Calculated properties

We ran r²SCAN on TbRh₃C [Pm-3m, #221] and found that its rigidity modulus is 81.5 GPa, its Young's modulus of elasticity is 217 GPa, its Poisson's ratio is 0.33, its ρ_calc is 11.1 g/cm³, its B is 214 GPa and its universal anisotropic index is 0.00. When LaNbIr₂Al [I-4m2, #119] is calculated with r²SCAN, the rigidity modulus is 20.3 GPa, the Young's modulus of elasticity is 58.5 GPa, the Poisson's ratio is 0.44, the ρ_calc is 10.7 g/cm³, the B is 154 GPa and the universal anisotropic index is 0.38. When Ca₂ZrVO₆ [P2₁/c, #14] is calculated with r²SCAN+U, the rigidity modulus is 94.3 GPa, the Young's modulus of elasticity is 240 GPa, the Poisson's ratio is 0.27, the ρ_calc is 4.46 g/cm³, the B is 176 GPa and the universal anisotropic index is 0.15. When SrGe3Se4 [Pm] is calculated with r²SCAN+rVV10, the rigidity modulus is 23.3 GPa, the Young's modulus of elasticity is 58.1 GPa, the Poisson's ratio is 0.25, the ρ_calc is 5.24 g/cm³, the B is 37.6 GPa and the universal anisotropic index is 1.2.